First-principles data

Calculations on hexagonal ZnHf2N in P63/mmc (at 4.5 GPa) with DFT (LDA) yield a density of states within about 0.2 eV of the Fermi level of 0.417 states/eV per atom.
Calculations on tetragonal PtTa7 in I4/mmm (-1.5% uniaxial strain along [100]) with OFR2 yield a density of states within about 0.2 eV of the Fermi level of 0.705 states/eV per atom.
Calculations on cubic ordered Mg0.5Zn0.5Sc in Fm-3m with MS-PBEl yield a density of states within about 0.2 eV of the Fermi level of 0.944 states/eV per atom and a mean Fermi velocity of 2.744 10⁵ m/s.
With LDA (VWN), we obtain for hexagonal TaHf3N4 in P-6m2 a density of states within about 0.2 eV of the Fermi level of 0.343 states/eV per atom.